Compound & Symmetry & System & Method & Remark & Result \\
\hline
ZnInGaO4 & R3m & Sb on In's site, ordered model, charge +2, no free-carrier scattering, 1e20 defects/cm³, 300 K, relaxation-time approximation & r2SCAN + T-matrix and Boltzmann transport & this method missed its lab check on dopants that give free carriers; the defect's scattering is probably a little low; the real, disordered material conducts heat much less well & upper cutoff frequency for 50% of the cumulative phonon thermal conductivity 1.6 THz; cutoff phonon mean free path for 50% accumulation of κ$_{lat}$ 220 nm \\
α-cristobalite SiO2(101) with 4.9 single silanols per nm² & - & band of the bend of CH bonded to two C and Hf (mixed with the C-C stretch of CH bonded to two C and Hf; the highest in wavenumber of 6 such; 2 modes per cell) at the reacting site after the step O-H* + HfCp(NMe2)3 → O-Hf(C5H5)(NMe2)2* + HNMe2, 1.6 nm² cell & DFT-PBEsol & such values missed their lab check in r2SCAN+rVV10; the product may have lower forms & intensity-weighted mean harmonic frequency 1428 cm^-1 \\
Ru(tmm)(CO)3 adsorbed on Ru(10-15) & - & tmm: trimethylenemethane & detailed balance with unit sticking on rev-vdW-DF2 & this method missed its lab check on binding energies & log10 k$_{des}$(200 °C) in s⁻¹ -32.4; log10 k$_{des}$(300 °C) in s⁻¹ -23.5; log10 k$_{des}$(400 °C) in s⁻¹ -17.3 \\
amorphous HfO$_{2}$ surface bearing 6.7 OH groups per nm² & - & reaction O-H* + Ru(cymene)(chd) → O-Ru(cymene)(chd·H)* (Ru(cymene)(chd) = (1,3-cyclohexadiene)(p-cymene)ruthenium), cell footprint 1.19 nm² & r2SCAN+rVV10 & not checked against measurements; one patch of a glass that a learned potential made & energy change of reaction from isolated reactants to adsorbed products -1.09 eV \\
CHCHCHCC* dissociation to CCHCHCC* + H* at the (111) surface of molybdenum & - & - & RPBE//rev-vdW-DF2 & - & barrier height from the adsorbed reactant to the transition state 0.73 eV \\
SiMeCl3 adsorbed on Si(100)-(2×1), with one H on each dimer atom & - & coverage 0.85 per nm², intact & r2SCAN+rVV10 & - & surface distortion energy 0.01 eV; E$_{def}$(adsorbate) 0.00 eV; interaction term of the adsorption energy, with adsorbate and surface in their deformed geometries -0.32 eV; nonlocal vdW term of the adsorption energy -0.27 eV \\